First-principles data

bare monoclinic HfO2(001), ordered monolayer of the sulfonic acid C6H6O3S (R-SO3H → RSO3* + H*, R = phenyl, H* on a surface anion) / r2SCAN+rVV10 on rev-vdW-DF2 geometries (remark: this kind of calculation missed its lab check; at one density or more, includes a rearrangement of the surface) / packing density with the lowest energy per molecule (out of 2.53 and 3.79) 2.53 molecules/nm²
bare Rh(111) surface, ordered monolayer of the sulfonic acid C4H10O3S (R-SO3H → RSO3* + ½ H2, R = butyl) / BEEF-vdW on rev-vdW-DF2 geometries (remark: this kind of calculation missed its lab check) / packing density with the lowest energy per molecule (out of 3.22, 4.02 and 4.6) 4.02 molecules/nm²
bare Ru(0001) surface, ordered monolayer of the carboxylic acid C8H8O2 (R-COOH → RCOO* + ½ H2, R = benzyl) / optB88-vdW on rev-vdW-DF2 geometries (remark: this kind of calculation missed its lab check) / packing density with the lowest energy per molecule (out of 3.17, 3.97 and 4.54) 3.97 molecules/nm²
uncoated MgO(100) substrate, ordered monolayer of the alcohol C10H5F17O (R-OH → RO* + H*, R = 1H,1H,2H,2H-perfluorodecyl, H* on a surface anion) / BEEF-vdW on rev-vdW-DF2 geometries (remark: this kind of calculation missed its lab check; at one density or more, protons moved, so the layer isn't quite the equation's product) / packing density with the lowest energy per molecule (out of 2.84, 3.25 and 3.79) 3.25 molecules/nm²